Calculated properties

HSE06+rVV10 on r2SCAN+rVV10 geometries gives single Hf adatom on a free-standing pristine InSe monolayer (remark: the same calculation in r2SCAN+rVV10 missed its lab check; the atom pulls one of the sheet's from its place; a lower state that displaces an atom of the sheet isn't counted) an adsorption energy at the most stable site, relative to the isolated atom (positive = bound) of 4.53 eV. rev-vdW-DF2 on r2SCAN+rVV10 geometries predicts that one Ga atom on a free-standing octahedral (1T) PtS$_{2}$ monolayer missing one S atom from the upper face and a nearest S atom from the lower face (remark: the same calculation in r2SCAN+rVV10 missed its lab check; the empty opening is metastable) has an adsorption energy at the most stable site, relative to the isolated atom (positive = bound) of 3.07 eV, an energy at the top of the pass-through barrier, relative to the atom far from the sheet of -1.82 eV, a relative energy of the deepest site (zero: adatom on pristine sheet) of -1.29 eV and an energy difference between the penetration transition state and an adatom on the pristine sheet, positive if the transition state is higher of -0.04 eV. RPBE on rescaled r2SCAN geometries predicts that the substitutional-interstitial Ti-C pair (Ti on the Al site) in copper dialuminide (I4/mcm) (θ phase structure, 96-site supercell, 4.62 Å apart, sharing 1 host neighbour, C beside 4 Al) (remark: not checked against measurements; the interaction reaches far, so further shells and periodic images may matter) has a binding energy (positive for attraction) of 0.133 eV. r2SCAN+rVV10 gives one Mg atom on a free-standing octahedral (1T) HfS$_{2}$ monolayer missing one S atom from its upper face (remark: this method missed its lab check) an adsorption energy at the most stable site, relative to the isolated atom (positive = bound) of 1.77 eV, an E$_{f}$ at the lowest-energy site (μ_Mg = bulk Mg) of 0.04 eV and a relative energy of the deepest site (zero: adatom on pristine sheet) of -0.30 eV.